First-principles data

Task: estimate the optB88-vdW result for Fe3Ir (Pmmn).
Answer: net magnetic moment μ 0.00 μB/atom